{"compound": "amorphous InGaZnO4 generated with a cooling rate of 270 K/ps", "system": "Zn atom (bonded to 3 O; 3.46 Å from the defect) at interstitial H (charge -1; as H on metal; nearest metals In at 1.7 Å, Zn at 3.0 Å, Ga at 3.2 Å, Zn at 3.4 Å and Zn at 3.5 Å)", "method": "HSE06 on r2SCAN geometries", "remark": "such values missed their lab check; a learned potential made the glass; usually not the lowest form at this charge", "electric quadrupole interaction constant C_Q(⁶⁷Zn) [MHz]": 56.3}